First-principles data

HSE06 gives BaGa2SiN4 in I-42m a calculated minimum vertical band gap of 1.575 eV. PBEsol gives Pb₃SeO₄I₂ in #38 (remark: doubtful) a hole effective mass m_h* harmonically averaged over directions of 0.751 m_e. HSE06 gives ZnYPO in #166 a lowest zone-center optical phonon frequency (negative if imaginary) of 91.24 cm-1. PBEsol predicts that SrSb2SnO6 in R3 has a cell length a of 6.016 Å, a D_calc of 5.343 g/cm3, an average nearest-neighbor distance of 2.067 Å, a minimum distance from O to its nearest neighbors of 2.007 Å and a largest O–ligand distance in the first coordination shell of 2.345 Å. r2SCAN+D3(BJ) predicts that NiIrSr₂ in #160 has a cell length a of 4.158 Å, a unit-cell parameter c of 23.91 Å, a D_calc of 5.929 g/cm3 and an average nearest-neighbor distance of 2.756 Å. PBEsol gives Ti2TaW5 in C2/m (+1.5% biaxial strain in the (001) plane) (remark: without LO-TO splitting) an ω_max(Γ) of 292 cm-1. PET-OMat-S (machine-learned potential) gives Be2ZnSe2Te in I-4m2 a lowest zone-center optical phonon frequency (negative if imaginary) of 80.11 cm-1. HSE06 predicts that Co₃Ge₂ in #166 (remark: doubtful: it relaxed to a cell whose proportions differ from the given one's by over 8%) has an electronic DOS in a window of about ±0.2 eV centered on the Fermi energy of 0.403 states/eV per atom, a spin polarization P close to the Fermi level of -35.92 % and a highest spin moment of any atom of 1.898 μ_B.